With r2SCAN, we obtain for Ba₇Nb₃O₁₅ (space group P1, no. 1) a saturation magnetization of 0.028 T.
With r2SCAN, we obtain for Al₂Co₃Zn (space group P4/mmm, no. 123) a total magnetic moment per atom of 0.00 Bohr magnetons per atom.
Calculations on HgTh₂ (space group I4/mcm, no. 140) with r2SCAN (remark: metallic, and in good metals electrons carry most of the heat) yield a B/G of 2.77, a P-wave velocity VP of 2.98 km/s, a vt of 1.47 km/s, a Debye velocity of 1.65 km/s, a Debye temperature TD of 159 K and a κ_min of 0.34 W/m-K.
With r2SCAN, we obtain for As₂Be₂Ca (space group P3̄m1, no. 164) a B/G of 1.37, a P-wave velocity VP of 6.15 km/s, a vt of 3.74 km/s, a Debye velocity of 4.13 km/s, a Debye temperature TD of 473 K and a κ_min of 1.1 W/m-K.
Calculations on Cu₉LaSc₂ (space group P6₃/mmc, no. 194) with r2SCAN yield an avg. Bader vol. (La) of 20.5 Å³, an avg. Bader vol. (Sc) of 11.7 Å³ and an avg. Bader vol. (Cu) of 15.3 Å³.
With r2SCAN, we obtain for Cd2SiAs4 (space group Pnma) an elastic stiffness C11 of 74.7 GPa, an elastic stiffness C12 of 22.5 GPa, an elastic stiffness C13 of 41.9 GPa, an elastic stiffness C22 of 102 GPa, an elastic stiffness C23 of 38.1 GPa and an elastic stiffness C33 of 92.6 GPa.
With r2SCAN, we obtain for Ba2Ag5Al5 (space group Amm2) a bulk resistivity times mean free path along the axis where the product is largest of 32.1 ×10⁻¹⁶ Ω m².
With r2SCAN+U shifted to the HSE06 gap, we obtain for MnNb₂O₉Sr₃ (space group P3̄m1, no. 164) a long-wavelength index of refraction of 2.10, a high-frequency dielectric constant of 4.40, a refractive index at 589 nm of 2.16, an optical anisotropy Δn in the long-wavelength limit of 0.020, a 589 nm birefringence of 0.017 and a direct absorption onset at α = 1 μm⁻¹ of 2.90 eV.
Calculations on Ca3AlN3 (space group Cmce) with r2SCAN shifted to the HSE06 gap yield a direct absorption onset at α = 1 μm⁻¹ of 3.68 eV, a theoretical energy difference ΔE (absorption onset minus band gap) of 0.37 eV, a direct absorption onset at α = 10 μm⁻¹ of 4.09 eV, a direct absorption coefficient at 589 nm of 0.00 per μm and a limiting efficiency of a 0.5-micrometre-thick solar cell based on the direct absorption spectrum of 0.7 %.
With r2SCAN+rVV10 shifted to the HSE06 gap, we obtain for C₁₂H₉BrCl₂N₂O₄ (space group P1̄, no. 2) a refractive index at 26° from [001] at a wavelength of 589 nm of 1.67, a RI at 589 nm (vibration direction 21° from b) of 1.85 and an index of refraction at 32° to the a-axis for a wavelength of 589 nm of 1.92.
With r2SCAN, we obtain for YAgIn3 (space group I4mm) a G of 28.2 GPa, a tensile modulus of 74.5 GPa, a Poisson's coefficient ν of 0.32, a volumetric mass density of 7.40 g/cm³, a B of 69.1 GPa and a universal anisotropy index A^U of 0.29.
Calculations on AlAu₄Mg₂Y (space group R3̄m, no. 166) with r2SCAN yield a Drude plasma frequency of 5.68 eV, an RMS Fermi velocity of 8.20 ×10⁵ m/s, an electrical resistivity times electron MFP of 13.0 ×10⁻¹⁶ Ω m², a lowest plasma frequency ωp of 5.50 eV, a maximum Drude plasma frequency of 5.76 eV and a resistivity–mean free path product along the best axis of 12.8 ×10⁻¹⁶ Ω m².
With r2SCAN, we obtain for HfNi₄Sc (space group F4̄3m, no. 216) (remark: metallic, and in good metals electrons carry most of the heat) a B/G of 2.04, a P-wave velocity VP of 5.54 km/s, a vt of 3.02 km/s, a Debye velocity of 3.37 km/s, a Debye temperature TD of 422 K and a κ_min of 1.1 W/m-K.
Calculations on B₂MoZr₂ (space group P4/mbm, no. 127) with r2SCAN yield an absolute value of the nuclear quadrupole coupling constant of molybdenum of 5.16 MHz, a position of the highest-frequency peak in the molybdenum NQR spectrum of 1.55 MHz, an EFG Vzz (B) of -0.42 ×10²¹ V/m², a ηQ(B) of 0.97, an absolute value of the nuclear quadrupole coupling constant of boron of 0.414 MHz and a position of the highest-frequency peak in the boron NQR spectrum of 0.238 MHz.
Calculations on InRh₂Ti (space group Fm3̄m, no. 225) with r2SCAN yield a total magnetic moment per atom of 0.00 Bohr magnetons per atom.
Calculations on C₃NSc₈Se₃ (space group R3̄m, no. 166) with r2SCAN yield an unscreened Drude plasma energy of 2.43 eV, a lowest bare plasma energy over all polarisations of 1.70 eV, a position of the lowest plasmon resonance of 1.06 eV, a width of the transparent region above the plasmon frequency of 0.00 eV, a solar-weighted absorptance of an optically thick sample of 66 % and a daylight transmission at 10 nm thickness of 43 %.
Calculations on SrPtAl11 (space group C2/m) with r2SCAN yield an Al–Al nearest-neighbor distance of 2.60 angstrom, a first-neighbor distance r(Pt–Al) of 2.60 angstrom and a first-neighbor distance r(Sr–Al) of 3.34 angstrom.
Calculations on bilayer strontium ruthenate (space group I4/mmm, no. 139) with r2SCAN yield a total magnetic moment per atom of 0.34 Bohr magnetons per atom.
Calculations on NaAgIn2S4 (space group I-4) with r2SCAN+rVV10 yield a first-neighbor distance r(In–S) of 2.46 angstrom, a first-neighbor distance r(Ag–S) of 2.58 angstrom and a first-neighbor distance r(Na–S) of 2.68 angstrom.
Calculations on Ac₂PaRb₂S₆ (space group C2/m, no. 12) with HSE06 yield a theoretical E_gap of 2.23 eV.
Calculations on YMgFe (space group C2/m) with r2SCAN yield a ⟨q_Bader⟩(Y) of 1.33 e, a ⟨q_Bader⟩(Mg) of 0.52 e and a ⟨q_Bader⟩(Fe) of -1.85 e.
Calculations on Ca₂MgP₃Rh₄ (space group P4̄m2, no. 115) with r2SCAN yield a N_3d(EF) of Ca in states/(eV·Ca atom) of 0.25, a N_4d(EF) of Rh in states/(eV·Rh atom) of 0.39 and a N_3p(EF) of P in states/(eV·P atom) of 0.34.
Calculations on Ba₂CaO₁₂Os₃ (space group C2, no. 5) with r2SCAN yield a hull distance of 25 meV per atom, a cohesive energy of 5.47 eV atom⁻¹, a volumetric mass density of 7.36 g/cm³ and a formation energy with SOC of -1.895 eV atom⁻¹.
Calculations on As₃BaF₁₅ (space group P2₁2₁2₁, no. 19) with r2SCAN yield an EFG Vzz (Ba) of 2.24 ×10²¹ V/m², a ηQ(Ba) of 0.92, an absolute value of the nuclear quadrupole coupling constant of barium of 12.8 MHz and a position of the highest-frequency peak in the barium NQR spectrum of 7.25 MHz.